Calculated properties

Compound & System & Functional & Remark & Result \\
\hline
H at the (11$\bar{2}$1)[1$\bar{1}$00] symmetric tilt boundary in hexagonal close-packed Ru & solute in interstitial positions, 4.77 per nm² of boundary area & r2SCAN & the solute's site lies off the boundary plane & minimum H-Ru internuclear distance 1.84 Å; Bader partial charge on the H solute -0.22 e; dilation normal to the GB plane relative to the clean GB 0.07 Å \\
H at an interstitial site of the Σ9(221)[1$\bar{1}$0] STGB in RuAl with the CsCl structure & GB solute coverage = 3.75 atoms nm⁻² & r2SCAN & - & minimum H-Ru internuclear distance 1.77 Å; minimum H-Al internuclear distance 2.01 Å; Bader partial charge on the H solute -0.37 e; dilation normal to the GB plane relative to the clean GB 0.11 Å \\